First-principles data

ordered GaSe0.125S0.875 (Cm) / rev-vdW-DF2 / electron effective mass: 0.18 m_e
Rb2AgAuH6 (I4/mmm) / MS-PBEl (remark: doubtful) / electron effective mass: 0.87 m_e
La2Hf2O5Se2 (I4/mmm) / r²SCAN / electron effective mass: 0.61 m_e
Cd2Hg2Mg5ZnSe10 (Pm) / GGA-PBEsol / electron effective mass: 0.08 m_e
ScSiSe3 (R-3), free-standing 2D crystal, N = 4 layers / LDA / electron effective mass: 0.66 m_e
Bi5SbS9 (Cm) / r2SCAN+D4 / electron effective mass: 0.23 m_e
Sc2In2GaN5 (Immm) / optB88-vdW / electron effective mass: 0.14 m_e
ScBi3S6 (P2_1/m) / r²SCAN / electron effective mass: 0.45 m_e